Cu$_{3}$NiO$_{6}$ (space group P2$_{1}$/c) by r2SCAN+U -> maximum on-site magnetic moment 0.93 μB, magnetization 0.00 T, energy by which FM order is favored over the best competing order -14 meV per magnetic atom
Sr3Cu2O4 (space group Cmcm) by r²SCAN -> ρ 5.57 g/cm³, formation energy with respect to competing phases 58 meV/atom, E$_{coh}$ 4.87 eV/atom, electronic density of states at the Fermi level N(E$_{F}$) 0.08 per eV per atom
Mn$_{3}$RuN (space group Pm$\bar{3}$m) by r²SCAN -> modulus of rigidity (G) 93 GPa, Young's modulus 233 GPa
Cu$_{3}$WO$_{5}$ (space group Pc) by r2SCAN+U -> ρ 7.14 g/cm³, formation energy with respect to competing phases 50 meV/atom
BaMoO3 (space group P63/mmc) by r²SCAN (remark: the magnetic order is undecided) -> maximum on-site magnetic moment 0.58 μB, magnetization 0.00 T
NiFeHfO5 (space group Pbam) by r2SCAN+U -> atomic volume 9.9 Å³/atom
Mg$_{2}$Ru$_{2}$O$_{7}$ (space group I4$_{1}$22) by HSE -> calculated E$_{g}$ (direct) 1.75 eV
Ni$_{4}$Mo$_{11}$N$_{16}$ (space group P3m1) by r²SCAN -> atomic volume 9.9 Å³/atom